Calculated properties

| compound | system | functional | remark | distance from the projectile to its nearest atom (at 184.9 fs) [Å] |
|---|---|---|---|---|
| dimerized Si(100) (2×1) with a single H chemisorbed on every dimer atom | one impact of a neutral 50 eV Ar atom, incident at 55° from the normal, on a line that passes 1.07 Å from H 1.4 Å above the top and 1.85 Å from Si at the top, slab at 0 K, depths below the host's highest atom, negative above it | r2SCAN molecular dynamics | one trajectory, not a mean | 3.05 |